Calculated properties

HSE06-D3(BJ)//r2SCAN+rVV10 predicts that the etch step (*O)2Si(OH)2 + SF4(g) → (*O)2SiF(OH) + SF3(OH)(g) (SF4 replacing OH) on α-quartz SiO2(0001) with 9.7 geminal silanols per nm² (1.44 nm² cell) (remark: r2SCAN+rVV10 missed its lab check on barriers) has an activation energy E$_{a}$, referenced to the adsorbed state of 0.96 eV, an E$_{TS}$ relative to the separated reactants of 0.71 eV, an E$_{a}$,rev (from the adsorbed products) of 0.91 eV and an overall barrier height with desorption, max(E$_{j}$ − E$_{i}$) for state j after state i of 0.99 eV.
PBE0-D3(BJ) on r2SCAN+rVV10 geometries predicts that the reaction Ta-O + NH3 → Ta-NH2 + H-O of one molecule with one Ta-O bond in amorphous Ta2O5 (at one 2.02 Å bond picked as typical, with the attacked Ta bonded to 6 O, and the leaving O to 2 Ta at an angle of 167° to the bond) (remark: barely checked against measurements; a learned potential made the glass; other bonds change too; probably about 0.2 eV too low, to judge by coupled cluster on molecules; the search is unsure in glasses with a metal; includes the molecule's move from another atom, where it may react more easily; the attacked bond doesn't fully break; a higher saddle may lie on the way) has an activation barrier ΔE‡ referenced to the molecule's most stable precursor state at the bond of 2.61 eV.
HSE06-D3(BJ)//r2SCAN+rVV10 with a ωB97M-V cluster correction predicts that the reaction SiH3CH3(g) → SiH2CH3* + H* (dissociative adsorption) at the two atoms of one dimer (bare Ge and bare Ge) on Ge(001)-(2×1) with all other surface sites capped by Cl (2.56 nm² supercell) (remark: r2SCAN+rVV10 missed its lab check on barriers) has an E$_{a}$ (relative to the adsorbed state) of 0.97 eV, a TS energy vs. separated reactants of -0.03 eV and a reverse barrier of 1.85 eV.
rev-vdW-DF2//r2SCAN+rVV10 predicts that the ligand transfer O* + Hacac → O-H* + acac*, which hands acac to a top Y atom (originally bonded to 5 O) on adsorbate-free Y$_{2}$O$_{3}$(111) (bixbyite) (1.94 nm² supercell) (remark: not checked against measurements; a lower path may exist) has an activation energy E$_{a}$, referenced to the adsorbed state of 0.16 eV, an E$_{TS}$ relative to the separated reactants of -1.24 eV and a reverse barrier of 0.97 eV.